| Compound | Case | Functional | Remark | Result |
|---|---|---|---|---|
| inward hopping of N atoms at the stepped (10-15) facet of Ru | weakest-bound atom of a 4.9 atoms/nm² N adlayer (5 per supercell), from its preferred adsorption site to its preferred subsurface site in the top 2.15 Å, others still adsorbed | r²SCAN+rVV10 on rescaled rev-vdW-DF2 geometries | not checked against measurements; a lower route may have been missed | overall classical barrier height (ZPE excluded) 1.74 eV |
| amorphous SiO2 film surface carrying 4.1 fluorine atoms per nm² | ligand transfer F* + Al(C2H5)3 → C2H5* + AlF(C2H5)2, which hands C2H5 to a top Si atom (originally bonded to 3 O and 1 F), surface area of 1.45 nm² per cell | ωB97M-V//r²SCAN+rVV10 | r2SCAN+rVV10 missed its lab check on barriers; a higher saddle may lie on the way; a more strongly bound state lies off this path; one patch of a glass that a learned potential made; the surface is metastable, as it has a lower form | effective activation energy Ea,eff (largest uphill climb from any state to a later one, desorption included) 0.95 eV |
| N diffusion into the Al-terminated NiAl(100) surface | N coverage 1.5 × 10¹⁴ cm⁻², on-surface → subsurface (to 2.15 Å depth), lowest-energy site for each | RPBE on rescaled rev-vdW-DF2 geometries | not checked against measurements | overall classical barrier height (ZPE excluded) 2.33 eV |
| diffusion of subsurface B toward the Si-terminated PtSi(011) surface | b < a < c convention, B at 1.3 atoms/nm², hopping from its ground-state site 2.37 to 4.73 Å deep to that within 2.37 Å | r²SCAN+rVV10 on rescaled rev-vdW-DF2 geometries | not checked against measurements; a host atom moved far off its site | overall classical barrier height (ZPE excluded) 1.15 eV |
| inward diffusion of N at the Rh(100) surface | the most weakly bound atom of an adsorbed layer of 5.2 N atoms/nm² (3 per cell), with the others left on the surface, from its most stable site up to 2.15 Å deep to that 2.15 to 4.3 Å deep | RPBE on rescaled rev-vdW-DF2 geometries | not checked against measurements | overall classical barrier height (ZPE excluded) 1.81 eV |
| amorphous Al2O3 with 7.2 F per nm² | etch step *AlF2 + *O + HF(g) + H2O(g) → *AlF2-F + *O-H + H2O(g), where F is shared with Al (HF splitting its H-F bond over AlF2 and O, with H2O as the proton's relay), at a site with one Al that starts bonded to F at 1.65, F at 1.72, O at 1.79 and O at 1.82 Å, 1.11 nm² cell | RPBE//r²SCAN+rVV10 | not checked against measurements; a better way to the gas may need less; a higher saddle may lie on the way; one patch of a glass that a learned potential made; one site of one small amorphous model; other bonds change too; the barrier may be largely the molecule's release from another site; the molecule first splits at other atoms; the saddle covers only a later part of the step; the surface is metastable, as it has a lower form | largest forward energy span between any two states of the reaction profile, including desorption 1.02 eV |
| Si(100)-(2×1) with H-Si-Si-H surface dimers | reaction Si-H* + Cu(hfac)2 → Si-Cu(hfac)* + Hhfac (ligand exchange on a hydrogen-ended surface), A = 1.18 nm² per surface cell | rev-vdW-DF2//r²SCAN+rVV10 | not checked against measurements | maximum uphill energy along the full pathway through desorption, from any state to any later one 1.00 eV |
| outward migration of boron at W(110) | areal density 1.8 B atoms/nm², from the strongest binding site no more than 2.15 Å below the surface to the strongest one on it | r²SCAN+rVV10 on rescaled rev-vdW-DF2 geometries | not checked against measurements; a lower route may have been missed | overall classical barrier height (ZPE excluded) 1.44 eV |